DFT results

We ran rev-vdW-DF2 on adsorbed SiCl2 on clean NiAl(110) (molecular adsorption, coverage 1.08 nm⁻²) and found that its shortest bond from adsorbate Si to surface Ni is 2.26 Å.